Simulation summary

tetragonal NiGa2Se4 in I-4, No. 82 by PBEsol+SOC -> DOS near EF (about ±0.2 eV) 0.706 states/eV per atom, largest atomic spin magnetic moment 0.798 Bohr magnetons, maximum on-site orbital magnetic moment (absolute value) 0.095 Bohr magnetons
C54 TiGe2 in Fddd, -1% biaxial strain in the (001) plane by MS-PBEl -> DOS near EF (about ±0.2 eV) 0.352 states/eV per atom, strain energy 2.897 meV/atom, average in-plane normal stress (+ tensile, − compressive) -2.839 GPa
tetragonal Ni8Sn in I4/mmm, No. 139, (001) biaxial strain, ε = +3% by DFT (PBEsol) -> DOS near EF (about ±0.2 eV) 1.487 states/eV per atom, spin polarisation of the electronic states near the Fermi level -52.55 %, largest atomic spin magnetic moment 0.399 Bohr magnetons, strain energy 13.10 meV/atom, average in-plane normal stress (+ tensile, − compressive) 5.710 GPa
tetragonal Al4NP2Bi in P-4m2, No. 115 by LAK -> DOS near EF (about ±0.2 eV) 0.077 states/eV per atom
trigonal Tl2Se in P-3m1, No. 164, at the lattice parameters of In2Se by rSCAN -> DOS near EF (about ±0.2 eV) 0.158 states/eV per atom
orthorhombic Sr2GaSi in Amm2, No. 38 by HSEsol -> DOS near EF (about ±0.2 eV) 0.299 states/eV per atom, ⟨vF⟩ 4.407 10⁵ m/s
tetragonal Zr2Ti2BiSb in I4mm, No. 107 by r2SCAN+SOC -> DOS near EF (about ±0.2 eV) 0.629 states/eV per atom
tetragonal LaPdGeO in P4/nmm, No. 129 by DFT (PBEsol) -> DOS near EF (about ±0.2 eV) 0.306 states/eV per atom